Crystal & Space group & Case & Method & Remark & Result \\
\hline
surface reaction CH$_{3}$C(O)O_ads → CH$_{2}$C(O)O_ads + H_ads on single-crystal Ru(10$\bar{1}$5) & - & - & rev-vdW-DF2 & not checked against measurements & ΔE of reaction with adsorbates at infinite separation 0.16 eV \\
SiO2 & - & recoiling O atom, α-quartz structure, bonded to 2 Si, 180-atom cell at 0 K, kicked about 3° off [11-20], 22° from pointing at a bonded neighbour, on a line that passes 0.3 Å from the O atom 4.9 Å ahead, one trajectory after a recoil of 39.1 eV & r2SCAN molecular dynamics & - & displacement of the primary knock-on atom from its lattice site at 2.59 fs 0.54 Å; displacement of the primary knock-on atom from its lattice site at 3.66 fs 0.71 Å; displacement of the primary knock-on atom from its lattice site at 5.53 fs 0.91 Å; displacement of the primary knock-on atom from its lattice site at 8.81 fs 1.18 Å; displacement of the primary knock-on atom from its lattice site at 13 fs 1.56 Å; displacement of the primary knock-on atom from its lattice site at 18.38 fs 2.06 Å \\
clean Mo(110) & - & reaction [C5H7O2]* + Ru(tmm)(CO)3 → [C5H7O2]Ru(tmm)(CO)2* + CO (Ru(tmm)(CO)3 = tricarbonyl(trimethylenemethane)ruthenium) at a full inhibitor layer of acetylacetone (enol) (bound by Hacac → C5H7O2* + ½ H2; 3.3 per nm²), at a gas pressure of 10 Pa, in a 1.54 nm² simulation cell & transition-state theory on optB88-vdW//r2SCAN+rVV10 & not checked against measurements; a higher saddle may lie on the way; an unconfirmed saddle; with estimated vibrations & log10 of the first-order rate constant for reaction of the adsorbed species, in s⁻¹, at 250 °C -15.0 \\
Cl/PtSi(011), Si-terminated, axes b < a < c & - & in-plane cell area 1.58 nm² & RPBE//rev-vdW-DF2 & not checked against measurements & adlayer formation energy per adsorbate at 7.6/nm², with gas-phase Cl$_{2}$ as the reference state -1.62 eV \\
pair of neutral Li and Au atoms in vacuum & - & spin-polarized (unrestricted), lowest state found & scalar-relativistic ωB97M-V & unlike r2SCAN's & twice the total spin projection (2S_z) at 0.3 Å 0.00 \\
the aqueous reaction H2O2 + SiH(OH)(SiH3)(SnH3) → H2O + Si(OH)2(SiH3)(SnH3) & - & undissociated molecules at 1 mol/L in pure water, no explicit solvent & DLPNO-CCSD(T)/CBS//B3LYP-D4 plus ωB97M-V/SMD solvation & checked against only a few measurements & ΔG$_{rxn}$ at 25 °C -442.1 kJ mol⁻¹ \\
a-In–Ga–Zn–O with cation ratio In:Ga:Zn = 2:1:2 & - & O atom (neighbours Ga at 1.95 Å (which has 5 O), Zn at 1.99 Å (3 O), Zn at 2.10 Å (6 O), Zn at 2.25 Å (5 O); 3.06 Å from the defect) at an O vacancy holding one H (charge 0; as H on metal; the missing O was bonded to 2 In and 2 Zn; nearest metals Zn at 1.9 Å, In at 2.1 Å, In at 2.3 Å, Zn at 2.4 Å and Ga at 2.7 Å) & LAK on r2SCAN geometries & not checked against measurements; a learned potential made the glass; it may ionize in a larger cell; this form is never the stable one in HSE06 & isotropic component of the ¹⁷O hyperfine tensor -82.0 MHz; principal ¹⁷O hyperfine coupling constant of smallest magnitude -67.0 MHz; ¹⁷O hyperfine coupling A$_{yy}$ (intermediate-magnitude principal value) -67.0 MHz; largest-magnitude ¹⁷O A-tensor principal component -113 MHz \\
low-density non-crystalline InGaZnO$_{4}$ (mass density 5.24 g/cm³) & - & O atom (bonded to 1 In, 2 Ga and 1 Zn; to 2 Ga and 1 Zn without the defect; 3.90 Å from the defect) at interstitial H (charge -1; as a hydroxyl; nearest metals In at 2.6 Å, Zn at 2.6 Å, Ga at 3.0 Å, Ga at 3.0 Å and Ga at 3.1 Å) & r2SCAN & not checked against measurements; a learned potential made the glass; metals trap two of the electrons, and in HSE06 such forms are almost never as stable as charge +1; without the cell's charged background, about 0.2 eV higher per unit of positive charge; with the core hole its sign may differ & initial-state contribution to the O 1s binding energy shift from the average over O atoms in the defect-free film 0.32 eV; O 1s binding energy shift without final-state effects, relative to the same atom in the absence of the defect 0.03 eV \\
O vacancy with added N near the interface of orthorhombic Hf0.5Zr0.5O2(100) on amorphous SiO2 & - & d = 0.7 Å from interface 1, in the o-Hf$_{0.5}$Zr$_{0.5}$O$_{2}$ region & r2SCAN & one site in one model; includes a wider rearrangement of the stack; its depth differs with its charge; not checked against measurements & binding energy (positive if bound) relative to a free N atom (Fermi level at the VBM of orthorhombic Hf0.5Zr0.5O2) 4.89 eV \\
gaseous PHF⁻ & - & singlet, anion of: fluorohydridophosphorus & ωB97X-D3(BJ) & - & Hirshfeld charge of the phosphorus atom -0.61 e; Hirshfeld charge of the hydrogen atom -0.10 e; Hirshfeld charge of the fluorine atom -0.29 e \\
oxygen vacancy with 2 incorporated fluorine atoms near the interface of amorphous HfO$_{2}$ on amorphous InGa$_{3}$Zn$_{2}$O$_{8}$ & - & at a depth of 2.0 Å in amorphous HfO$_{2}$ from interface 1 & HISS & one site in one model; includes a wider rearrangement of the stack; the same calculation in HSE06 missed its lab check & defect level (+2/0) above E$_{V}$ of a-InGa$_{3}$Zn$_{2}$O$_{8}$ 2.26 eV \\
gas-phase dissociation Se(vinyl)Cl⁺ → SeCl⁺ + C2H3 & - & - & ωB97M-V//ωB97X-D3(BJ) & not checked against measurements & energy of dissociation at 0 K 3.78 eV \\
gaseous W(O)Me⁻ & - & triplet, anion of: methyloxotungsten & r2SCAN-D4//ωB97X-D3(BJ) & the singlet is spin-contaminated, so the true gap is probably about twice this & electronic energy difference (singlet minus triplet) 0.03 eV \\
4H-SiC & - & (H$_{\mathrm{i}}$ + Ge$_{\mathrm{Si}}$) complex, 4H polytype, charge 0, spin 1/2, on the quasi-cubic site of Si, about Cs symmetry, nucleus: Si with 4 C at 1.88 to 1.89 Å, 3.95 Å from the atom with the most spin & r2SCAN on HSE06 geometries & this charge is never the stable one; the isotropic part lacks core polarization & Fermi-contact hyperfine coupling a for silicon-29 -28.3 MHz; anisotropic ²⁹Si hyperfine constant b (A∥ = a + 2b) -3.85 MHz \\
rhombohedral LaRh$_{3}$ & R$\bar{3}$m & cell and coordinates from the r²SCAN meta-GGA & HSE06 + Boltzmann transport with a constant mean free path & the same calculation in r2SCAN missed its lab check & ordinary R$_{H}$ (B ∥ a, B → 0, 295 K) 0.388 ×10⁻¹⁰ m³/C; initial slope dρ_H/dB of the ordinary Hall resistivity at 295 K for B ∥ c (negative if electron-like) 1.11 ×10⁻¹⁰ m³/C; directional mean of the ordinary Hall coefficient for ω$_{cτ}$ ≪ 1 at 295 K (R$_{H}$ < 0 for electrons) 0.627 ×10⁻¹⁰ m³/C \\
the reaction SiCl2F2* → SiClF2* + Cl* on Si-terminated MnP-type RhSi(011) (axes b < a < c) & - & - & optB88-vdW//rev-vdW-DF2 & not checked against measurements & ΔE of reaction with adsorbates at infinite separation -1.26 eV \\